Simulation summary

Compound  Symmetry  Method  Remark  Polycrystalline shear wave velocity [km/s]  Debye temperature derived from elastic moduli [K]
SiGe7  P-43m, no. 215  PET-OMat-S (machine-learned potential)  -  3.076  353.1
Ca3Si5Ge  R3, no. 146  PET-OMat-S (machine-learned potential)  -  3.575  422.6
Pd2TeSe3  P21  DFT (PBE)  -  1.468  163.6
In2TaVO8  Amm2  PET-MAD-S 1.6 (machine-learned potential)  -  2.671  366.4
Cs2CdSeSO6  R3m, no. 160  SevenNet-l3i5+D3(BJ) (machine-learned potential)  -  1.844  231.9
Al4As3Sb  R3m, no. 160  DFT (PBE)  -  3.104  350.4
Th3ScAs4  Pm-3m, no. 221  PET-MAD-S 1.6 (machine-learned potential)  -  2.585  288.7
AlGaB2As4  P-42m, no. 111  PET-MAD-S 1.6 (machine-learned potential)  -  3.719  466.3
Al5GaN6  P31m  DFT (PBEsol)  -  5.575  838.7
SnGeSi2O8  P-1, no. 2  MACE-MPA-0 (machine-learned potential)  -  5.158  804.3
ScIn2Al3Mg3O12  Cm, no. 8  SevenNet-0 (machine-learned potential)  -  3.762  557.7
Cd3ZnTe2Se2  Cmm2, no. 35  DFT (PBE)  -  1.714  181.7
MgZn3Si4N8  P1, no. 1  PET-MAD-S 1.6 (machine-learned potential)  -  5.173  783.8
BaSrZrSnO6  I-4  rigid-ion Morse (force field)  doubtful  3.889  531.4
CoNiTi2O6  R3, no. 146  CHGNet 0.3.0 (machine-learned potential)  not the ground state  2.981  456.1
Al3GaSb4  P-43m  PBE+D3(BJ)  -  2.550  274.6
Mg3ZnGe4O12  C2, no. 5  rigid-ion Morse (force field)  -  3.082  450.5
Al5PSb4  Imm2, no. 44  PET-OMat-S (machine-learned potential)  -  2.822  307.2
Ga5AlN3As3  Pm  DFT (PBEsol)  -  3.065  402.0
Al4P2AsSb  Pmm2, no. 25  PET-MAD-S 1.6+D3(BJ) (machine-learned potential)  -  3.423  399.4
EuAg4Au  Cmmm  MACE-MPA-0 (machine-learned potential)  -  1.621  193.0
Pb2MoWO8  I-4, no. 82  DFT (PBE)  -  1.809  241.9
In2AlGaO6  R3, no. 146  SevenNet-0 (machine-learned potential)  -  3.316  493.7
Al3GaSb3Bi  Pmm2, no. 25  PET-MAD-S 1.6 (machine-learned potential)  -  2.297  244.8
Ag2P2Te5S  C2, no. 5  PET-OMat-S (machine-learned potential)  doubtful: it relaxed to a cell whose proportions differ from the given one's by over 8%  1.044  114.2
Mg4Ag3Au  Im-3m  PET-MAD-S 1.6 (machine-learned potential)  -  2.075  265.1
Mg3ZnSn2Si2N8  C2, no. 5  PET-MAD-S 1.6 (machine-learned potential)  -  4.320  623.1
Al3InN4  P-43m, no. 215  DFT (PBEsol)  -  4.608  675.3
Zn4TeSe2S  P-42m, no. 111  SevenNet-l3i5 (machine-learned potential)  -  2.021  233.6
Ta2NbC3  Immm, no. 71  PET-MAD-S 1.6 (machine-learned potential)  -  3.366  498.5
Co10Ag3Pd  Pm, no. 6  EAM (force field)  -  2.394  341.8
Mg4SiGe3N8  P1  SevenNet-l3i5+D3(BJ) (machine-learned potential)  -  4.574  671.3